The (100) surface of FeRh2Sn (I4/mmm) (6.1 Å film) was studied in SevenNet-0 (machine-learned potential), where its surface energy per unit area equals 1.51 J m⁻².
Within r2SCAN meta-GGA, Hf$_{5}$In$_{3}$(110) surface (P4/mmm) (film thickness 4.3 Å) is found to have a workfunction of 4.09 eV.
Within HSE06 hybrid DFT, a neutral Ru-on-Pt antisite defect (Ru$_{\mathrm{Pt}}$) in RuPt (P4/nmm) (in the ruthenium-rich limit, using a cell of 36 atoms) (remark: doubtful: it includes the strain energy of another functional's geometry) is found to have a defect formation enthalpy ΔH$_{f}$ of 0.45 eV.
Within PET-OMat-S (machine-learned potential), CuAl$_{6}$ (R$\bar{3}$) is found to have a cell volume per atom of 15.6 A^3/atom.